Q: What does MACE-MPA-0 (machine-learned potential) give for a neutral indium vacancy in InCuPdRh (F-43m, no. 216) (32-atom cell, from the pure elements)?
A: The formation energy is 2.79 eV.

Task: estimate the OFR2 result for a neutral aluminum-on-tungsten antisite in AlFeCrW (F-43m, no. 216) (32-atom cell, from the pure elements) (remark: doubtful: it includes the strain energy of another functional's geometry).
Answer: formation energy -0.61 eV

Task: estimate the MACE-MPA-0 (machine-learned potential) result for neutral oxygen at an interstitial site in In3CuCa3Si2 (P31m, no. 157) (27-atom cell, from the pure elements).
Answer: formation energy -4.17 eV

Task: estimate the DFT-PBEsol result for a neutral indium vacancy in In2Mg (I4/mmm, no. 139) (27-atom cell, Mg-rich).
Answer: formation energy 0.37 eV

Task: estimate the PET-OMat-S (machine-learned potential) result for a neutral hafnium vacancy in Pd6FeHf (P63/mmc, no. 194) (32-atom cell, from the pure elements).
Answer: formation energy 4.23 eV

Task: estimate the DFT (LDA) result for the neutral zirconium self-interstitial in Zr2N2O (I4/mmm, no. 139) (25-atom cell, from the pure elements) (remark: doubtful: it includes the strain energy of another functional's geometry).
Answer: formation energy 1.26 eV

Task: estimate the r2SCAN+D3(BJ)-ATM result for a neutral antimony-on-sulfur antisite in SbSBr (Pnma, no. 62) (24-atom cell, from the pure elements) (remark: doubtful: it includes the strain energy of another functional's geometry).
Answer: formation energy 2.13 eV

Q: What does HSE06+D3(BJ) give for a neutral Sc vacancy (4-fold site) in Sc2I3 (C2/m) (30-atom cell, Sc-rich) (remark: doubtful: it includes the strain energy of another functional's geometry)?
A: The formation energy is 2.80 eV.